{"formula": "Ga₂SeS", "sg": "P3m1, No. 156", "case": "P3m1 order with 17% unlike pairs", "xc": "PET-OMat-S+D3(BJ) (machine-learned potential)", "energy relative to the P-6m2 order with 33% unlike pairs [meV/atom]": -0.115}